Calculated properties

Al(CH3CH(CH2)CH3)3 adsorbed on Al/Ni-terminated NiAl(110) precovered with 1.8 PF3 per nm², 1.64 nm² cell / rev-vdW-DF2 (remark: an adsorbed state may be short-lived) / d$_{min}$(Al–Ni), adsorbate Al to surface Ni 2.60 Å / minimum Al-Al bond length between adsorbate and surface 2.74 Å / d$_{min}$(C–Al), adsorbate C to surface Al 2.19 Å / longest aluminum-carbon bond length in the adsorbate 2.31 Å / r$_{max}$(C–C), adsorbate-internal bonds 1.55 Å